{"formula": "RhPtNiAl3", "sg": "P3m1, no. 156", "case": "-3% biaxial strain in the (0001) plane", "xc": "r2SCAN", "ε_⊥ (normal to the (0001) plane) [%]": 2.632}
{"formula": "ZnAl4As4S", "sg": "R3m", "case": "+0.8% biaxial strain in the (0001) plane", "xc": "r2SCAN", "ε_⊥ (normal to the (0001) plane) [%]": -0.395}
{"formula": "ZrPtS3Te", "sg": "P3m1, no. 156", "case": "-0.5% biaxial strain in the (0001) plane", "xc": "r2SCAN+D3(BJ)", "ε_⊥ (normal to the (0001) plane) [%]": 0.385}
{"formula": "BaPdCuGa", "sg": "R3m, no. 160", "case": "+3% biaxial strain in the (0001) plane", "xc": "r2SCAN", "ε_⊥ (normal to the (0001) plane) [%]": -1.359}
{"formula": "CuGaW2O6", "sg": "R3, no. 146", "case": "+1.6% biaxial strain in the (0001) plane", "xc": "r2SCAN", "ε_⊥ (normal to the (0001) plane) [%]": -1.456}
{"formula": "1T-VSe2", "sg": "P-3m1, no. 164", "case": "+1.6% biaxial strain in the (0001) plane", "xc": "r2SCAN+D3(BJ)", "ε_⊥ (normal to the (0001) plane) [%]": -2.014}
{"formula": "In4Al2AsSb5", "sg": "P3m1, no. 156", "case": "-2% biaxial strain in the (0001) plane", "xc": "r2SCAN", "ε_⊥ (normal to the (0001) plane) [%]": 1.146}
{"formula": "ordered Sn0.25Si0.75", "sg": "R3m, no. 160", "case": "-0.8% biaxial strain in the (0001) plane", "xc": "r2SCAN", "ε_⊥ (normal to the (0001) plane) [%]": 0.332}
{"formula": "SnGe2", "sg": "P-3m1, no. 164", "case": "+0.5% biaxial strain in the (0001) plane", "xc": "r2SCAN", "ε_⊥ (normal to the (0001) plane) [%]": -0.195}
{"formula": "Al2O3", "sg": "R3m", "case": "+1.5% biaxial strain in the (0001) plane", "xc": "r2SCAN", "ε_⊥ (normal to the (0001) plane) [%]": -0.751}
{"formula": "HfSn3SSe7", "sg": "P3m1, no. 156", "case": "-2.4% biaxial strain in the (0001) plane", "xc": "r2SCAN+D3(BJ)", "ε_⊥ (normal to the (0001) plane) [%]": 1.583}
{"formula": "4Ha-TaSe2", "case": "-1% biaxial strain in the (0001) plane", "xc": "r2SCAN+D3(BJ)", "ε_⊥ (normal to the (0001) plane) [%]": 0.292}